Simulation summary

When Cr$_{2}$O$_{9}$W$_{2}$ (C2/c, No. 15) is calculated with r²SCAN, the max. atomic moment is 2.27 μ_B, the μ_0M_s is 0.00 T and the energy of the lowest non-ferromagnetic order relative to the ferromagnetic state is -36 meV per magnetic atom.
We ran r²SCAN on Cd$_{4}$Co$_{3}$Sn$_{3}$ (Im$\bar{3}$m, No. 229) and found that its max. atomic moment is 1.45 μ_B, its μ_0M_s is 0.04 T, its Fermi-level spin polarization magnitude is 2 % and its energy of the lowest non-ferromagnetic order relative to the ferromagnetic state is -23.7 meV per magnetic atom.